Simulation summary

According to r²SCAN ΔSCF on r²SCAN+rVV10 geometries, a surface Hf atom (bonded to 6 O, and to O of the adsorbate; 1.6 Å below the adsorbate-free surface's top heavy atom; one of 2 alike) beside intact adsorbed SiPh(OMe)3 on hydroxyl-covered monoclinic HfO2(-111) with OH densities of 2.3 nm⁻² (terminal) and 2.3 nm⁻² (bridging) (coverage = 0.76/nm2) (remark: its lab check passed, but had no case like this; its calibration, in a metal, may not carry over; less sure for a transition metal in a compound) has a Hf 4f7/2 core-electron binding energy (CEBE) from the adsorbate-free substrate's vacuum level on a scale anchored to one measured line of 21.46 eV.